Within HSE06 at r2SCAN's lattice, a C$_\text{O}$ center in corundum (alumina) (charge -1, C2 symmetry, local vibrational mode: the highest of 2) (remark: its lab check passed, but had no case like this) is found to have a harmonic wavenumber of 978 cm-1.
Within ωB97M-V without VV10//ωB97X-D3(BJ), gaseous PtOF (name: fluorooxoplatinum) (remark: a ground state's spin is unsure) is found to have a dipole moment of 0.98 D.
Within ωB97M-V//PBE0-D3(BJ), the gas-phase reaction Sn(iPrCp)2 → Sn(iPrCp) + iPrCp (remark: not checked against measurements) is found to have a bond dissociation enthalpy at 298 K of 266.7 kJ/mol, a Gibbs energy of reaction at 298 K and 1 bar of 200 kJ/mol, a Gibbs energy of reaction at 500 K and 1 bar of 153 kJ/mol and a Gibbs energy of reaction at 700 K and 1 bar of 107 kJ/mol.
Within transition-state theory on optB88-vdW//r2SCAN+rVV10, dichlorodimethylsilane adsorbed on amorphous SiO2 with 4.1 OH per nm² (1.45 nm² cell, gas at 10 Pa) (remark: not checked against measurements; one patch of a glass that a learned potential made; the slab has a lower form) is found to have a log10 of the equilibrium fractional coverage by the intact molecule, ignoring reactions (250 °C) of -3.5.